DFT results

Mg5Ag4Ga (P4/mmm) by r2SCAN → electronic density of states at the Fermi level N(E$_F$) 0.29 per eV per atom